| formula | case | method | remark | initial-state chemical shift of the O 1s binding energy from its mean in the defect-free film [eV] | change in the atom's initial-state O 1s binding energy on introducing the defect [eV] |
|---|---|---|---|---|---|
| amorphous InGaZnO4 of low density (5.53 g/cm³) | O atom (bonded to 3 Ga; 2.80 Å from the defect) at an O vacancy (charge 0; the missing O was bonded to 2 Ga and 2 Zn; nearest metals Ga at 1.2 Å, Zn at 1.8 Å, Zn at 1.9 Å, Ga at 2.6 Å and Ga at 2.9 Å) | DFT-r2SCAN | not checked against measurements; a learned potential made the glass; with the core hole its sign may differ | 0.69 | 0.26 |